DFT results

short-circuited TiB2/wz-Al0.67Sc0.33N/TiB2 heterostructure (B-terminated electrodes, all layers (0001)-oriented), 8 cation planes thick, ordered alloy with zigzag chains of the rarer cation, AlB2-type TiB2 strained to fit the film, abrupt single-domain model | TASK on r²SCAN+rVV10 geometries (remark: the same calculation in r2SCAN+rVV10 missed its lab check; the electrode is strained by up to 6.8%; an electrode reconstructed; includes any change in the interface's bonding) | change in the electron barrier on polarization switching (pointing away from the electrode minus toward it) -1.63 eV
bulk Ru in P63/mmc, etch reaction Ru(s) + 2 CO(g) → Ru(CO)2(g) | rev-vdW-DF2//r²SCAN+rVV10 (remark: only r2SCAN+rVV10 has a lab check's verdict) | overall reaction energy per atom removed 2.51 eV
amorphous Ga-Zn oxide (Ga:Zn = 5:1), 11 O atoms (those within 4 Å of the defect) at interstitial H (charge -1; as H on metal; nearest metals Ga at 1.6 Å, Ga at 2.1 Å, Ga at 3.0 Å, Ga at 3.1 Å and Zn at 3.3 Å) | r2SCAN (remark: not checked against measurements; a learned potential made the glass; usually not the lowest form at this charge; includes a lasting rearrangement of the glass; without the cell's charged background, about 0.2 eV higher per unit of positive charge) | mean initial-state O 1s binding-energy shift (relative to the same atoms without the defect) -0.06 eV
free-standing HfO2(111) (rhombohedral R3 parent phase, thickness of 8 cation layers), indexed on a 5.1 × 5.1 × 5.1 Å cell, bare, faces named by its polarization as cut | r²SCAN+rVV10 (remark: not checked against measurements; the film left that phase as it relaxed, and what it became depends on the search) | spacing between cation layers 1 and 2 (counted from the polarization's positive face) 2.973 Å | spacing between cation layers 2 and 3 (counted from the polarization's positive face) 2.986 Å | spacing between cation layers 3 and 4 (counted from the polarization's positive face) 2.986 Å | spacing between cation layers 4 and 5 (counted from the polarization's positive face) 2.987 Å | spacing between cation layers 5 and 6 (counted from the polarization's positive face) 2.987 Å | spacing between cation layers 6 and 7 (counted from the polarization's positive face) 2.987 Å